Q: What does RPBE//r²SCAN+rVV10 give for the etch step (*Ge)2(*GeH)Ge(CH3) + H2O(g) → (*Ge)2Ge(CH3)(OH) + *GeH2 (H2O breaking the Ge-Ge dimer bond) on (100) germanium with a 2×1 dimer reconstruction and every dimer atom singly H-terminated (cell area 1.28 nm²) (remark: not checked against measurements)?
A: The adsorption energy before reaction (negative if bound) is 0.04 eV and the reaction energy (from the separated reactants to the product) is 0.67 eV.

Task: estimate the RPBE//r²SCAN+rVV10 result for the reaction N-H* + InCl3 → N-InCl2* + HCl (first ligand exchange) on β-Si3N4(0001) terminated with 6.0 NH2 and 6.0 NH groups per nm² (cell area 1.50 nm²) (remark: not checked against measurements).
Answer: adsorption energy before reaction (negative if bound) -0.98 eV, reaction energy (from the separated reactants to the separated products) 0.64 eV, reaction energy (from the separated reactants to the separated products, at the best site found) 0.47 eV, reaction energy (from the separated reactants to the adsorbed products, before desorption) 0.31 eV and desorption energy of the gaseous product 0.33 eV

Task: estimate the r²SCAN+rVV10 result for the reaction O-In(acac)2* + H2O → O-In(OH)(acac)* + Hacac (co-reactant's ligand exchange; following O-H* + In(acac)3 → O-In(acac)2* + Hacac; the grafted In is bonded to one O and one OH of the surface) on hydroxylated ZnO (wurtzite) (0001), 5.6 bridging OH/nm^2 (1.08 nm² supercell) (remark: not checked against measurements; the polar slab has an unscreened field).
Answer: adsorption energy before reaction (negative if bound) -1.14 eV, reaction energy (from the separated reactants to the separated products) 0.85 eV, reaction energy (from the separated reactants to the separated products, at the best site found) 0.72 eV, reaction energy (from the separated reactants to the adsorbed products, before desorption) -0.24 eV and desorption energy of the gaseous product 1.09 eV

Q: What does HSE06-D3(BJ)//r²SCAN+rVV10 with a ωB97M-V cluster correction give for the reaction O-Mg(C5H5)* + N2H4 → O-Mg(NHNH2)* + CpH (co-reactant's ligand exchange; following O-H* + MgCp2 → O-Mg(C5H5)* + CpH; the grafted Mg is bonded to one O and one OH of the surface) on α-cristobalite SiO2(101) at a hydroxyl coverage of 4.9 nm⁻² (one OH per silanol Si) (cell area 1.63 nm²) (remark: not checked against measurements)?
A: The adsorption energy before reaction (negative if bound) is -1.10 eV.

Q: What does rev-vdW-DF2//r²SCAN+rVV10 give for the reaction C2H4(g) → C2H4* (addition to dangling bonds; one C atom bonds to each site) at two top atoms that face each other across a trough (bare Si and bare Si) on H/Si(110) surface, H-covered everywhere but the reaction site (1.25 nm² supercell) (remark: not checked against measurements; one of the step's bonds has already formed)?
A: The adsorption energy before reaction (negative if bound) is -0.53 eV.

Q: What does r²SCAN+rVV10 give for the ligand transfer F* + ZrCl4 → Cl* + ZrFCl3, which hands Cl to a top Li atom (originally bonded to 5 F) on LiF(100) (1.18 nm² cell) (remark: not checked against measurements)?
A: The adsorption energy before reaction (negative if bound) is -0.99 eV and the reaction energy (from the separated reactants to the separated products) is 0.10 eV.

Q: What does r²SCAN+rVV10 give for the etch step CH2F2(g) → CH2F (on 1 P) + F (on 1 Ga) (CH2F2 breaking its C-F bond) on clean GaP(110) (1.25 nm² supercell) (remark: not checked against measurements)?
A: The adsorption energy before reaction (negative if bound) is -0.41 eV and the reaction energy (from the separated reactants to the product) is -1.33 eV.

Task: estimate the ωB97M-V//r²SCAN+rVV10 result for the reaction O-H* + Ta(NtBu)(NEt2)3 → O-Ta(NtBu)(NEt2)2* + HNEt2 (first ligand exchange) on hydroxylated monoclinic ZrO2(001), with 7.5 bridging OH per nm² (1.07 nm² cell) (remark: not checked against measurements).
Answer: adsorption energy before reaction (negative if bound) -1.76 eV, reaction energy (from the separated reactants to the separated products) -1.00 eV, reaction energy (from the separated reactants to the separated products, at the best site found) -2.84 eV, reaction energy (from the separated reactants to the adsorbed products, before desorption) -2.09 eV and desorption energy of the gaseous product 1.09 eV